beta-Ga2O3, F atom occupying an O lattice site adjacent to a Ti atom occupying a Ga lattice site (FO–TiGa), charge +1, spin 1/2, on the O site with 3 Ga at a mean 1.91 Å and the Ga site with 6 O at a mean 2.00 Å, about C1 symmetry, nucleus: Ga with 4 O at 1.82 to 1.87 Å, 3.39 Å from the atom with the most spin by PBEsol on HSE06 geometries (remark: the isotropic part lacks core polarization) -> isotropic ⁶⁹Ga hyperfine coupling a 23.7 MHz, axial ⁶⁹Ga hyperfine coupling b (A∥ = a + 2b) 0.68 MHz